First-principles data

Within TASK, near-interface oxygen vacancy in a-Al2O3/a-SiO2 (interface 1, depth 4.7 Å into a-SiO2, 2 silicon neighbors) (remark: one site in one model; the same calculation in HSE06 missed its lab check) is found to have a transition level above valence band of amorphous Al2O3 (+2/0) of 1.42 eV.